| Compound | System | Method | Remark | Result |
|---|---|---|---|---|
| m-hafnia | nearest-neighbor La_{Hf}–Nb_{Hf} pair, charge +2, spin 1, about C1 symmetry, nucleus: O with 3 Hf at 2.13 to 2.16 Å, 1 O at 2.36 Å and 1 La at 2.37 Å, 2.36 Å from the atom with the most spin | DFT-HSE06 | - | ¹⁷O hyperfine coupling (Axx + Ayy + Azz)/3 -3.66 MHz; uniaxial hyperfine constant b of the oxygen-17 nucleus (A∥ = a + 2b) -5.34 MHz; site spin magnetisation (Voronoi-cell integration) 0.058 electrons; s-projected spin magnetization within the atom's PAW sphere 0.001 electrons; Np↑ − Np↓ in the atom's PAW sphere 0.053 electrons |
| amorphous SiO2 with 4.1 OH per nm² | band of the O-H stretch of hydrogen-bonded OH bonded to Si (one mode per cell) at the reacting site after the step O-H* + (O)2Hf(NEtMe)2* → (O)3Hf(NEtMe)* + HNEtMe (earlier: Hf(NEtMe)4 binds at O-H and loses NEtMe as HNEtMe, then the grafted group loses NEtMe as HNEtMe to another O-H), 1.5 nm² cell | rev-vdW-DF2 | not checked against measurements; one small patch, and a learned potential made the glass; the product may have lower forms | surface-normal component of the infrared intensity per cell 9.4 km/mol |